{"formula": "K2AuCuS2", "sg": "C2/m", "xc": "r2SCAN+D3(BJ)", "remark": "without LO-TO splitting", "highest phonon wavenumber at q = 0 (without LO–TO splitting) [cm^-1]": 402}